Task: estimate the PBEsol on HSE06 geometries result for Cu at an interstitial site (Cu(i)) in m-HfO2 (charge +2, spin 1/2, about Ci symmetry, nucleus: Hf with 7 O at 2.04 to 2.20 Å, 2.96 Å from the atom with the most spin, mean of 2 alike) (remark: hardly checked against measurements for such a metal; the isotropic part lacks core polarization).
Answer: isotropic ¹⁷⁷Hf hyperfine coupling a -4.26 MHz and axial ¹⁷⁷Hf hyperfine coupling b (A∥ = a + 2b) 0.22 MHz

Q: What does LAK on r²SCAN geometries give for an In atom (bonded to 5 O at 2.03 to 2.32 Å) in amorphous InZnO_x (In/Zn = 1/2) (defect-free, quenched sample 1) (remark: such values missed their lab check, which had only other elements; a learned potential made the glass; the sign means little, as η is near 1)?
A: The quadrupole coupling C_Q of ¹¹⁵In is -307 MHz.

Task: estimate the harmonic transition-state theory on r²SCAN+rVV10//rev-vdW-DF2 result for cleavage of nitrogen from surface-bound CH3C(CH2)(CH3)N, with CH3C(CH2)CH3 and N both staying adsorbed, on Mo5Si3(110) terminated by silicon (remark: the same calculation in rev-vdW-DF2 missed its lab check on barriers).
Answer: log10 of the forward rate constant in s⁻¹ (200 °C) 3.2, log10 of the forward rate constant in s⁻¹ (300 °C) 5.1, log10 of the forward rate constant in s⁻¹ (400 °C) 6.5 and log10 of the backward rate constant in s⁻¹ (300 °C, per site at unit coverages) 1.6

Task: estimate the r²SCAN-D4//ωB97X-D3(BJ) result for the gas-phase formation of Ta(SiCl3)F4 and SiCl3F from TaF5 and Si2Cl6 by silylation (remark: not checked against measurements).
Answer: activation enthalpy at 298 K (from separated reactants, singlet path) 117.8 kJ/mol

Task: estimate the r²SCAN+rVV10 with spin–orbit coupling result for freestanding 1T-HfSe2 monolayer with one F adatom (remark: a shallow level, mostly set by the cell's size; depends on the cell's size; such values missed their lab check).
Answer: transition level above valence band (0/-1) 0.18 eV, transition level below conduction band (0/-1) 0.61 eV and transition level relative to the vacuum level (0/-1) -5.54 eV

As measured, Pd5B2 (C2/c) has a formation enthalpy of -179.3 kJ/mol (Mn5C2 type).
Q: What does RPBE//rev-vdW-DF2 give for Pd5B2 (C2/c) (remark: not checked against measurements; counts from a falsely ferromagnetic state of an element)?
A: The formation energy is -0.3 eV per atom.

Task: estimate the RPBE-D3//r²SCAN+rVV10 result for Ti(NMe2)4 adsorbed on Si(100)-(2×1), with one H on each dimer atom (coverage 0.85 per nm², intact) (remark: not checked against measurements).
Answer: adsorption energy (negative if bound) -0.61 eV

Q: What does HSE06 on r²SCAN geometries give for a Zn atom (bonded to 4 O; 2.59 Å from the defect) (the lower in coupling of 2 such) at interstitial H (charge -1; as a hydroxyl; nearest metals Zn at 2.3 Å, Zn at 2.3 Å, In at 2.5 Å, Zn at 2.6 Å and Zn at 2.6 Å) in amorphous In-Zn oxide (In:Zn = 1:5) (remark: such values missed their lab check; a learned potential made the glass; it may ionize in a larger cell; metals trap two of the electrons, and in HSE06 such forms are almost never as stable as charge +1; includes a lasting rearrangement of the glass)?
A: The quadrupole coupling C_Q of ⁶⁷Zn is -18.5 MHz.

Q: What does hybrid DFT (HSE06) give for interstitial C near the interface of SiO2 on the polar faces of 4H-SiC (0.5 Å into the 4H-SiC from interface 1, the Si face, (0001), of 4H-SiC against SiO2, bonded to 2 C + 1 Si at charge +2, bonded to 1 C + 3 Si at charge -2) (remark: one site in one model)?
A: The net spin moment (charge state +2) is 0.00 μB, the length of the C atom's shortest bond, to C (charge state +2) is 1.47 Å and the intrinsic atomic orbital (IAO) charge of the C atom (charge state +2) is -0.10 e.

Q: What does DFT (r2SCAN) give for a Ga-site vacancy (VGa) in β-Ga2O3 (on the Ga site with 4 O neighbours at a mean 1.84 Å, net spin 1 μB at charge -2 and 0 μB at charge -3, in a metastable form at charge -3) (remark: one charge is never the lowest (negative U))?
A: The mass-weighted displacement ΔQ between the charge states (-2/-3) is 2.31 amu^½ Å and the largest displacement of an atom between the charge states (-2/-3) is 0.17 Å.

Task: estimate the HSE06-D3(BJ)//r²SCAN+rVV10 result for the reaction N-H* + SiMe3(NMe2) → N-SiMe3* + HNMe2 (first ligand exchange) on AlN(10-10) passivated with NH2 on Al and H on N, one on each top-layer atom (0.93 nm² cell) (remark: r2SCAN+rVV10 missed its lab check on barriers).
Answer: activation barrier (from the adsorbed state) 1.88 eV, transition-state energy (relative to the separated reactants) 1.24 eV, reverse barrier (from the adsorbed products) 2.01 eV and overall barrier (largest rise from any state to a later one, desorption included) 1.88 eV

Q: What does ωB97M-V without VV10//ωB97X-D3(BJ) give for gaseous Ga(iPr)2 (name: diisopropylgallium)?
A: The dipole moment is 0.60 D.

Task: estimate the optB88-vdW//rev-vdW-DF2 result for CH3C(CH2)N on W(110) (remark: the same calculation in rev-vdW-DF2 missed its lab check).
Answer: formation energy (against CH4(g), NH3(g) and H2(g)) 0.63 eV

Q: What does one-shot HSE06 on r²SCAN+rVV10 orbitals and geometries give for a free-standing (111) slab of polar orthorhombic (Pca21) ZrO2 with 5 cation layers (polar axis c, at -1.5% biaxial strain, with 1 × (OH⁻ added on the positive face and H⁺ added on the negative face) per 44 Å² cell) (remark: not checked against measurements)?
A: The surface energy (mean of both faces, relative to the equally strained crystal and free H2O at 0 K) is 0.8 J/m², the energy relative to the bulk monoclinic (P21/c) phase without strain and free H2O at 0 K is 305.7 meV per cation, the energy of the equally strained crystal that it was cut from relative to the bulk monoclinic (P21/c) phase without strain is 78.4 meV per cation and the energy change from the bare film (per pair of charges put on the faces, taking up H2O, negative if favorable) is -2.037 eV.

Q: What does ωB97X-D3(BJ) give for gaseous CBr3⁻ (singlet, anion of: tribromomethyl radical)?
A: The C-Br distance (center to ligand) is 2.025 Å and the Br-C-Br angle is 103 degrees.

Q: What does PBE0-D3(BJ)//ωB97X-D3(BJ) give for the gas-phase dissociative electron attachment e⁻ + BHMe2 → BHMe⁻ + CH3 (remark: not checked against measurements)?
A: The thermochemical threshold energy at 0 K is 4.49 eV.

Task: estimate the optB88-vdW//r²SCAN+rVV10 result for the reaction H2 → H* + H* on wurtzite CoO(0001) with 5.7 bridging OH per nm² (a model of native cobalt oxide) (1.40 nm² cell) (remark: not checked against measurements; this method nearly closes the oxide's gap).
Answer: reaction energy (from the separated reactants to the adsorbed products) -0.18 eV

Task: estimate the r²SCAN on HSE06 geometries result for a complex of Al replacing Si and Cu at an interstitial site (Al(Si)–Cu(i)) in low quartz (SiO2) (charge +1, spin 1/2, about C1 symmetry, nucleus: O with 2 Si at 1.63 to 1.64 Å, 2.62 Å from the atom with the most spin) (remark: in a test radical the isotropic part was over 25% off the all-electron value).
Answer: isotropic ¹⁷O hyperfine coupling a -14.4 MHz and axial ¹⁷O hyperfine coupling b (A∥ = a + 2b) -3.53 MHz

Task: estimate the DFT (r2SCAN) result for wurtzite Al0.67Sc0.33N with B on 16.7% of the cation sites ((0001) film at -2% biaxial strain, one quasi-random Al24Sc16B8N48 cell, uniform polarization reversal through the layered hexagonal structure) (remark: not checked against measurements).
Answer: switching barrier 295.6 meV per formula unit and energy of the reversed state relative to the start, with the dopants left in place 22.1 meV per formula unit

Q: What does transition-state theory on r²SCAN+rVV10 give for MoCl5 adsorbed on a full inhibitor layer of tris(dimethylamino)(methyl)silane (bound by SiMe(NMe2)3 → SiC5H15N2* + C2H6N*; 1.3 per nm²) on bare Mo(110) (1.54 nm² cell) (remark: not checked against measurements; the adsorbed precursor is ionized, so this holds only at about one per cell; with estimated vibrations)?
A: The Arrhenius activation energy of molecular desorption (400 °C) is 2.21 eV, the log10 of the prefactor of molecular desorption in s⁻¹ (400 °C) is 16.8, the log10 of the rate constant of molecular desorption in s⁻¹ (250 °C) is -4.5, the log10 of the rate constant of molecular desorption in s⁻¹ (400 °C) is 0.3 and the log10 of the rate constant of molecular desorption in s⁻¹ (550 °C) is 3.3.

Q: What does r²SCAN-D4//ωB97X-D3(BJ) give for the gas-phase dissociative ionization e⁻ + IrCp(C2H4)(CO) → Ir(C2H4)(CO)⁺ + Cp + 2 e⁻ (remark: not checked against measurements)?
A: The thermochemical threshold energy at 0 K is 11.74 eV.

Q: What does LAK on r²SCAN geometries give for an O atom (bonded to 1 In and 2 Ga; 3.42 Å from the defect) at interstitial H (charge +1; as a hydroxyl; nearest metals Ga at 2.4 Å, In at 2.5 Å, Ga at 2.6 Å, In at 2.7 Å and Ga at 2.8 Å) in amorphous InGaO_x (In/Ga = 1/2) (remark: such values missed their lab check; a learned potential made the glass)?
A: The quadrupole coupling C_Q of ¹⁷O is 4.59 MHz.

Task: estimate the DFT (r2SCAN) result for a Ga atom (neighbours O at 1.84, 1.85, 1.86 and 1.93 Å; nearest metal Zn at 2.92 Å; 4.05 Å from the defect) at an O vacancy (charge +1; the missing O was bonded to 1 In and 2 Ga; nearest metals Ga at 1.5 Å, Ga at 1.7 Å, In at 2.4 Å, In at 3.4 Å and In at 3.7 Å) in amorphous InGaZnO4 (cooled at 270 K/ps) (remark: not checked against measurements; a learned potential made the glass; this method's Ga and In couplings were 30 to 70% too small in two measured radicals; the isotropic part lacks core polarization; this form is never the stable one in HSE06).
Answer: isotropic ⁶⁹Ga hyperfine coupling 104 MHz, principal ⁶⁹Ga hyperfine value (smallest in size) 98.0 MHz, principal ⁶⁹Ga hyperfine value (middle in size) 99.0 MHz and principal ⁶⁹Ga hyperfine value (largest in size) 113 MHz

Q: What does PBE0-D3(BJ)//ωB97X-D3(BJ) give for dissociative electron attachment to gas-phase Cr(PF3) giving Cr⁻ + PF3 (remark: not checked against measurements)?
A: The thermochemical threshold energy at 0 K is -0.21 eV.